{"formula": "the gas-phase reaction CI2 → CI + I", "xc": "a collision-limit estimate on ωB97M(2)//PBE0-D3(BJ)", "remark": "not checked against measurements", "log10 of an upper bound on the high-pressure rate constant in s⁻¹ (200 °C)": -6.1, "log10 of an upper bound on the high-pressure rate constant in s⁻¹ (300 °C)": -2.3, "log10 of an upper bound on the high-pressure rate constant in s⁻¹ (400 °C)": 0.4}
{"formula": "clean ruthenium (0001) surface", "case": "ordered monolayer of the thiol C7H8S (R-SH → RS* + ½ H2, R = benzyl), 3.97 molecules per nm², 2 per cell", "xc": "BEEF-vdW on rev-vdW-DF2 geometries", "remark": "this kind of calculation missed its lab check; such changes were mostly too negative", "change in work function on coating [eV]": -1.74}
{"formula": "C-type Y2O3", "case": "interstitial N atom (N_i)", "xc": "HSE06", "remark": "a lower state may be missing; the host's gap may be too narrow; this method missed its lab check", "transition level above valence band (+3/+2) [eV]": 0.76, "transition level below conduction band (+3/+2) [eV]": 4.90, "transition level above valence band (+2/0) [eV]": 2.01, "transition level below conduction band (+2/0) [eV]": 3.65, "transition level above valence band (0/-1) [eV]": 3.00, "transition level below conduction band (0/-1) [eV]": 2.66}
{"formula": "hydroxylated (010) surface of β-Ga2O3 with terminal and bridging OH densities of 5.8 and 5.8 nm⁻², respectively", "case": "reaction O-H* + InMe2(dmp) → O-InMe(dmp)* + CH4 (first ligand exchange; dmp = 3-dimethylaminopropyl), 1.37 nm² cell", "xc": "transition-state theory on ωB97M-V//r2SCAN+rVV10", "remark": "r2SCAN+rVV10 missed its lab check on barriers; a higher saddle may lie on the way; a lower path may exist", "log10 of the rate constant of crossing the barrier in s⁻¹ (from the adsorbed state, 100 °C)": 0.8, "log10 of the rate constant of crossing the barrier in s⁻¹ (from the adsorbed state, 200 °C)": 3.1, "log10 of the rate constant of crossing the barrier in s⁻¹ (from the adsorbed state, 300 °C)": 4.7, "log10 of the rate constant of crossing the barrier in s⁻¹ (from the adsorbed state, 400 °C)": 5.8}
{"formula": "N_O in amorphous In-Zn oxide (In:Zn = 1:1)", "case": "at an O site originally bonded to Zn at 1.96 Å, In at 2.02 Å, In at 2.14 Å", "xc": "HSE06", "remark": "a learned potential made the glass; not checked against measurements, and a related check on crystals missed; one site in one model", "reaction energy of filling the O vacancy (negative if favourable) (from ½N2, charge 0 when empty and -1 when filled, Fermi level at the conduction band minimum) [eV]": 1.40, "reaction energy of filling the O vacancy (negative if favourable) (from ½N2, charge +2 when empty and -1 when filled, Fermi level at the conduction band minimum) [eV]": 1.63}
{"formula": "bixbyite In2O3", "sg": "Ia-3", "case": "Cr dopant on an In site (Cr_In), C2-symmetric In site, charge +1, 2 unpaired electrons, no free-carrier scattering, 1e20 defects/cm³", "xc": "PBEsol (partly with r2SCAN force constants) + T-matrix and Boltzmann transport", "remark": "the same calculation in r2SCAN missed its lab check on dopants that give free carriers; the defect's scattering is probably a little low; leaves out scattering by the defect's spin or reorientation", "reduction of the lattice thermal conductivity at 300 K [%]": 7.0, "added thermal resistivity at 300 K [m K/kW]": 5.8}
{"formula": "amorphous Al2O3 with 7.2 OH per nm²", "case": "1-hexene adsorbed, 1.11 nm² cell", "xc": "rev-vdW-DF2//r2SCAN+rVV10", "remark": "not checked against measurements; one patch of a glass that a learned potential made; the slab has a lower form", "molecular adsorption energy (negative if bound) [eV]": -0.68}
{"formula": "ZrO2 (polar orthorhombic, No. 29) doped with Lu and Nb on 3.12% and 3.12% of the cation sites respectively", "case": "stress-free, one quasi-random Zr30LuNbO64 cell, uniform polarization reversal through the tetragonal structure", "xc": "PBEsol", "remark": "not checked against measurements", "switching barrier [meV per formula unit]": 39.1, "energy of the reversed state relative to the start, with the dopants left in place [meV per formula unit]": -1.1, "spontaneous polarization (half the charge switched along c) [μC/cm²]": 54.3}
{"formula": "gas-phase dissociative electron attachment e⁻ + SnMe3(tBu) → SnMe2(tBu) + CH3⁻", "xc": "r2SCAN-D4//ωB97X-D3(BJ)", "remark": "not checked against measurements", "thermochemical threshold energy at 0 K [eV]": 2.79}
{"formula": "amorphous SiO2 surface with an OH density of 4.1 nm⁻²", "case": "etch step (*O)2SiF2 + HF(g) + NH3(g) → (*O)SiF3 + *OH + NH3(g) (HF breaking the Si-O back bond, with NH3 as the proton's relay; once the site has reacted with 1 HF), at a site where one Si atom starts bonded to F at 1.57, F at 1.58, O at 1.59, O at 1.61 Å, 1.45 nm² cell", "xc": "HSE06-D3(BJ)//r2SCAN+rVV10", "remark": "r2SCAN+rVV10 missed its lab check on barriers; a higher saddle may lie on the way; one patch of a glass that a learned potential made; one site of one small amorphous model; the surface is metastable, as it has a lower form", "activation barrier (from the adsorbed state) [eV]": 0.66, "transition-state energy (relative to the separated reactants) [eV]": -1.08, "reverse barrier (from an intermediate) [eV]": 0.52, "overall barrier (largest rise from any state to a later one, desorption included) [eV]": 1.19}
{"formula": "third transition state in the aqueous cleavage of the Si-Si bond of SiF-Si across the dimer of a nine-atom cage cut from Si(100) and capped with H (a cluster model of silicon) by HF2⁻", "case": "3 further explicit waters, etchant at 1 mol/L, associative path; at this point: Si-O forms and 2 H transfers", "xc": "ωB97M-V/SMD//B3LYP-D4", "intrinsic atomic orbital charge on the central Si [e]": 1.16, "intrinsic atomic orbital charge on the leaving Si [e]": -0.23, "Si-O Wiberg bond order (forming bond)": 0.08}
{"formula": "polar orthorhombic (Pca21) ZrO2 with Ca on 3.12% of the cation sites and compensating vacancies on 1.56% of the O sites", "case": "(111) film at 0% biaxial strain, one quasi-random Zr31CaO63 cell", "xc": "r²SCAN", "remark": "not checked against measurements", "lattice constant a [Å]": 5.288, "lattice constant b [Å]": 5.078, "lattice constant c [Å]": 5.116}
{"formula": "Al at the Σ17 (410)[001] symmetric tilt grain boundary in fcc Cu", "case": "substituting for Cu, 1.26 solute atoms per nm²", "xc": "LAK + Landauer transport", "remark": "the same calculation in r2SCAN missed its lab check on pure metals' clean boundaries; may not be converged", "specific resistance added to the clean boundary's [fΩ m²]": -0.002, "specific resistance [fΩ m²]": 0.131, "mean electron reflection probability [%]": 13.0, "Landauer conductance per area [×10¹⁵ S/m²]": 0.9858}
{"formula": "amorphous SiO2 with an amorphous HfO2 overlayer", "case": "Si atom (bonded to 3 O at 1.54 to 1.56 Å; 2.2 Å from the defect's centre; 3.6 Å into the amorphous SiO2 from the interface) at an O vacancy (charge +2; 3.1 Å into the amorphous SiO2 from the interface) in a stack", "xc": "PBEsol ΔSCF on HSE06 geometries", "remark": "atoms' shifts narrowly missed their lab check; one small model of the interface; includes a wider rearrangement of the stack; a final state kept from drawing electrons into an empty level; the frozen core made Si's shifts 12% too large in test molecules; not converged with the cell's size", "core-level Si 2p binding-energy shift (relative to the mean line inside the amorphous SiO2 without the defect) [eV]": 1.96, "initial-state part of the Si 2p shift (relative to the mean line inside the amorphous SiO2 without the defect) [eV]": 2.14}
{"formula": "Os", "sg": "P63/mmc", "case": "free-standing 0.71 nm thick (10-10) film, 6 atomic layers, both faces Os-terminated and cut 0.79 Å above the next layer", "xc": "PBEsol on rescaled r2SCAN geometries", "remark": "not checked against measurements", "excess energy over the bulk crystal (0 K) [eV/atom]": 0.933, "excess energy per nominal surface area (0 K) [J/m²]": 3.81}
{"formula": "t-ZrO2", "case": "interstitial H atom (H_i), in the growth that favours it most, with chemical potentials relative to the elements of -0.71 eV for H", "xc": "r2SCAN with HSE06 band edges", "remark": "not checked against measurements", "formation energy with Fermi level at valence band top (charge +1) [eV]": -1.67, "formation energy with Fermi level at valence band top (charge -1) [eV]": 6.33, "formation energy with Fermi level in mid gap [eV]": 1.19}
{"formula": "F-for-O substitution in the amorphous Al2O3 layer of an W(110)-electrode stack", "case": "1.9 Å from the electrode's outer plane at interface 1, at a site bonded to 1 Al + 3 W, 8.8×10¹³ per cm²", "xc": "LAK", "remark": "one site in one model; unstable Bader basins", "number of Bader electrons that the electrode gains from the defect": 0.37, "Bader charge of the F atom [e]": -0.88}
{"formula": "initially clean Ge(100)-p(2×2) with buckled dimers after adsorption of 6.3 O atoms per nm²", "case": "1.28 nm² cell", "xc": "r2SCAN+rVV10", "remark": "a rebuilt layer, which a real surface needn't reach", "mean Bader charge before the modification (surface Ge bonded to 1 O of the added atoms) [e]": 0.05, "mean Bader charge after the modification (surface Ge bonded to 1 O of the added atoms) [e]": 0.69, "mean length of the intact back bonds to Ge before the modification (surface Ge bonded to 1 O of the added atoms) [Å]": 2.508, "mean length of the intact back bonds to Ge after the modification (surface Ge bonded to 1 O of the added atoms) [Å]": 2.524}
{"formula": "bare TiN(100)", "case": "reaction Ru(dmbd)(CO)3 → Ru(dmbd)(CO)2* + CO* (Ru(dmbd)(CO)3 = tricarbonyl(2,3-dimethylbutadiene)ruthenium) at a full inhibitor layer of butanal (bound by butanal → C4H7O* + ½ H2; 5.6 per nm²), 1.78 nm² cell, gas at 10 Pa", "xc": "transition-state theory on optB88-vdW//r2SCAN+rVV10", "remark": "not checked against measurements; a higher saddle may lie on the way; from a constrained structure, not a true saddle; the inhibitors move aside, over an unknown barrier; the true top may be higher; with estimated vibrations", "log10 of the rate constant of the reaction from the adsorbed state in s⁻¹ (250 °C)": -17.6}
{"formula": "amorphous In-Ga-Zn oxide (In:Ga:Zn = 1:2:1)", "case": "Ga atom (with a share of the trapped electrons; neighbours O at 1.85, 1.87 and 1.95 Å; nearest metal In at 2.56 Å; 1.63 Å from the defect) at an O vacancy (charge 0; the missing O was bonded to 1 In, 2 Ga and 1 Zn; nearest metals Ga at 1.6 Å, In at 1.7 Å, Ga at 2.1 Å, Zn at 2.5 Å and Zn at 3.6 Å)", "xc": "HSE06 on r2SCAN geometries", "remark": "such values missed their lab check; a learned potential made the glass", "quadrupole coupling C_Q of ⁷¹Ga [MHz]": 26.6, "field-gradient asymmetry η": 0.54}
{"formula": "Si(100)-(2×1), with one H on each dimer atom", "case": "one impact of a neutral 25 eV Ar atom, incident along the normal, on a line that passes 1.92 Å from Si 1.2 Å below the top and 0.14 Å from Si 2.5 Å below the top, slab at 0 K, depths below the host's highest atom, negative above it", "xc": "r2SCAN molecular dynamics", "remark": "one trajectory, not a mean", "gain in potential energy (at 1.2 fs) [eV]": -0.01, "gain in potential energy (at 7.1 fs) [eV]": 0.03, "gain in potential energy (at 13 fs) [eV]": 0.20, "gain in potential energy (at 19 fs) [eV]": 0.85, "gain in potential energy (at 25.1 fs) [eV]": 3.06, "gain in potential energy (at 31.7 fs) [eV]": 8.21}
{"formula": "a-InGaZnO4 at a low density of 5.53 g/cm³", "case": "O atom (bonded to 3 In at 2.08 to 2.13 Å), defect-free, quenched sample 8", "xc": "r²SCAN", "remark": "such values missed their lab check; a learned potential made the glass", "quadrupole coupling C_Q of ¹⁷O [MHz]": 3.87, "field-gradient asymmetry η": 0.66}
{"formula": "the gas-phase reaction Sc(MeCp)3 → Sc(cyclo[C(CH2)CHCHCHCH])(MeCp) + cyclo[C(CH3)CHCH2CHCH]", "xc": "PBE0-D3(BJ)", "remark": "not checked against measurements", "reaction enthalpy at 298 K [kJ/mol]": 194.4, "reaction entropy at 298 K and 1 bar [J/(mol K)]": 182}
{"formula": "a single Ru adatom on Co(0001) with Pb in a quarter of its top layer", "xc": "transition-state theory on RPBE", "remark": "not checked against measurements; the adatom is metastable, as it's lower once it enters or rearranges the surface; the added element's arrangement is assumed", "rate per path of hopping in the easiest direction (25 °C) [s⁻¹]": 0.00075, "rate per path of hopping in the easiest direction (100 °C) [s⁻¹]": 0.98, "rate per path of hopping in the easiest direction (250 °C) [s⁻¹]": 3500, "rate per path of hopping in the easiest direction (400 °C) [s⁻¹]": 320000}
{"formula": "gas-phase dissociation SeHEt → SeEt + H", "xc": "r2SCAN-D4//ωB97X-D3(BJ)", "remark": "not checked against measurements", "bond dissociation energy at 0 K [eV]": 3.16}
{"formula": "H_i in a-In-Ga-Zn-O (In:Ga:Zn = 2:1:3)", "case": "162-atom sample no. 3, Fermi level at the conduction band minimum, against ½H2", "xc": "HISS", "remark": "a learned potential made the glass; not checked against measurements", "formation energy at the most stable site (charge +1) [eV]": -0.79, "formation energy at the most stable site (charge -1, counting only the hydride at -1) [eV]": 0.32}
{"formula": "C2H5 on the Si-terminated (110) surface of Mo3Si", "xc": "RPBE//rev-vdW-DF2", "remark": "the same calculation in rev-vdW-DF2 missed its lab check", "formation energy (against CH4(g) and H2(g)) [eV]": 1.37}
{"formula": "rutile SnO2", "sg": "P42/mnm", "case": "interstitial H atom (H_i), charge +1, Cs symmetry, atom: the defect's H, with 1 O as neighbours", "xc": "r²SCAN", "on-site force constant (stiffest axis, with all other atoms held) [eV/Å²]": 39.4, "on-site force constant (middle axis, with all other atoms held) [eV/Å²]": 4.91, "on-site force constant (softest axis, with all other atoms held) [eV/Å²]": 2.51, "harmonic zero-point energy with H less that with D [meV]": 92}
{"formula": "the reaction SiH2I* → SiHI* + H* on Si-terminated ZrSi2(021) (axes c < a < b)", "xc": "optB88-vdW//rev-vdW-DF2", "remark": "not checked against measurements", "reaction energy (each species adsorbed separately) [eV]": -0.27}
{"formula": "amorphous In-Ga-Zn oxide (In:Ga:Zn = 4:2:3)", "case": "O atom (bonded to 2 In, 1 Ga and 1 Zn; 3.98 Å from the defect) at interstitial H (charge -1; as H on metal; nearest metals In at 1.9 Å, In at 2.1 Å, In at 3.0 Å, Zn at 3.3 Å and Ga at 3.6 Å)", "xc": "r²SCAN", "remark": "such values missed their lab check; a learned potential made the glass; usually not the lowest form at this charge", "quadrupole coupling C_Q of ¹⁷O [MHz]": -2.66, "field-gradient asymmetry η": 0.81}
{"formula": "ZnO", "case": "F–vacancy defect pair (F_O–V_Zn), charge 0, spin 1/2, about C1 symmetry, nucleus: O with 3 Zn at 1.89 Å, 3.53 Å from the atom with the most spin", "xc": "HSE06", "principal ¹⁷O hyperfine value (smallest in size) [MHz]": 0.07, "principal ¹⁷O hyperfine value (middle in size) [MHz]": 0.09, "principal ¹⁷O hyperfine value (largest in size) [MHz]": -9.55, "core-polarization part of the isotropic ¹⁷O hyperfine coupling [MHz]": 2.66}
{"formula": "CHF3 adsorbed on a free monolayer of h-BN", "case": "coverage 0.74 per nm², intact", "xc": "rev-vdW-DF2//r2SCAN+rVV10", "remark": "not checked against measurements", "adsorption energy (negative if bound) [eV]": -0.17}